At the r²SCAN+rVV10 level, MoTaS4 (Cm) shows a calculated monolayer energy gap of 0.24 eV, a calculated minimum direct band gap of the monolayer of 0.37 eV and a calculated monolayer bandgap with SOC of 0.21 eV.
At the r²SCAN+rVV10 level, La4As3 (R-3m) shows a calculated monolayer energy gap of 0.00 eV.
According to HSE06, SbOF3 (P-1) has a calculated monolayer energy gap of 5.33 eV.
According to r²SCAN+rVV10, C12H10O12Pb3 (C2/c) has a calculated monolayer energy gap of 4.45 eV, a calculated minimum direct band gap of the monolayer of 4.49 eV and a calculated monolayer bandgap with SOC of 4.08 eV.
At the HSE06 level, NiSe2Cl (C2/m) shows a calculated monolayer energy gap of 0.56 eV.
According to HSE06, Sc2S2BrCl (Pmm2) has a calculated monolayer energy gap of 3.18 eV.
According to HSE06, LiGaN4H8 (P21/c) has a calculated monolayer energy gap of 4.53 eV.
At the HSE06 level, CuP4Se3Cl (P21/c) shows a calculated monolayer energy gap of 2.78 eV.
At the HSE06 level, CaSn2S5 (Pmmn) shows a calculated monolayer energy gap of 2.38 eV.
According to HSE06, Sn3CaCl8 (R-3m) has a calculated monolayer energy gap of 3.59 eV.
According to HSE06, UTlOBr4 (C2/m) has a calculated monolayer energy gap of 2.87 eV.
According to HSE06, Ge3As2P (C2/m) has a calculated monolayer energy gap of 2.16 eV.
According to r²SCAN+rVV10, Au2BaF12 (P1) has a calculated monolayer energy gap of 2.68 eV, a calculated minimum direct band gap of the monolayer of 2.68 eV and a calculated monolayer bandgap with SOC of 2.58 eV.
At the r²SCAN+rVV10 level, AgP15 (P-1) shows a calculated monolayer energy gap of 1.35 eV and a calculated minimum direct band gap of the monolayer of 1.50 eV.
At the r²SCAN+rVV10 level, MnCoNiS3 (P21/m) shows a calculated monolayer energy gap of 0.00 eV.
According to HSE06, GaSe (C2/m) has a calculated monolayer energy gap of 2.78 eV.
According to HSE06, AgPH2Se2 (C2/m) has a calculated monolayer energy gap of 2.94 eV.
At the HSE06 level, Bi2CaSe4 (R-3m) shows a calculated monolayer energy gap of 1.90 eV.
At the HSE06 level, ScTeBr (Pmmn) shows a calculated monolayer energy gap of 1.35 eV.
At the HSE06 level, BaGeF4 (P4/nmm) shows a calculated monolayer energy gap of 5.69 eV.
According to r²SCAN+rVV10, CuHP2O6 (C2/c) has a calculated monolayer energy gap of 2.92 eV and a calculated minimum direct band gap of the monolayer of 2.95 eV.
According to r²SCAN+rVV10, SrSbS2F (P4/nmm) has a calculated monolayer energy gap of 0.50 eV and a calculated monolayer bandgap with SOC of 0.43 eV.
According to HSE06, As2Te2Se (R-3m) has a calculated monolayer energy gap of 1.20 eV.
According to HSE06, PtSe2F (P-1) has a calculated monolayer energy gap of 1.40 eV.